First-principles data

At the MVS level, cubic ordered Mg0.25Hg0.75S (P-43m) shows a hole eff. mass (directional harmonic avg.) of 0.408 m_0.
According to PBEsol+DMFT, RuWO5 (Pmma) has a maximum dynamically screened moment of a d shell in the paramagnetic state of 0.150 μB and a maximum equal-time d-shell moment of 1.502 μB.
According to GGA-PBEsol, Cr incorporated on the Mo sublattice (site 4 of 5) in orthorhombic TiNbMo5 (Fmm2) (Cr doping level: 20%) has an average DOS within approximately ±0.4 eV of the Fermi level of 0.867 states/eV per atom.
According to HISS, the (100) surface of tetragonal Fe4Pt4Ni (I4/mmm) (film thickness 16.1 Å) has a computed E_gap of 0.00 eV.
At the HSE level, a neutral Li-on-S antisite in LiSeAsS (Pm) (48-atom cell) shows a computed largest E_g near the Fermi energy of 0.272 eV and a computed energy separation between the highest filled and lowest empty states of 0.000 eV.
At the GGA-PBEsol level, Al substituting for Ga in YCu3Ga2 (P6/mmm) (1 in 12) shows an average DOS within approximately ±0.4 eV of the Fermi level of 0.467 states/eV per atom.
At the r²SCAN level, monoclinic IrP2 (P21/c) shows an E_f of -0.83 eV per atom.
According to DFT-LDA, a sheet of PbFI (P4/nmm) (2 layers) has a computed direct band gap of 1.908 eV.
According to PET-OMAD-S (machine-learned potential), a neutral vacancy on the Rh sublattice in trigonal Sr6RhPt (P-31c) (32-atom cell, chemical potentials of the pure elements) has an E_form of 0.39 eV.
At the GGA-PBEsol level, V substituting for Ge in stannite Cu2ZnGeS4 (I-42m) (1 in 4) shows an energy of substitution of -0.82 eV.
According to r²SCAN, the (100) surface of tetragonal Hg2ZnSTe2 (I-4m2) (film thickness 8.7 Å) has a conduction band minimum below the vacuum level of 4.39 eV.
At the r2SCAN+D3(BJ) level, TaPt2SSe5 (P3m1) shows a lattice parameter a of 3.614 Å and a cell parameter along the c axis of 17.06 Å.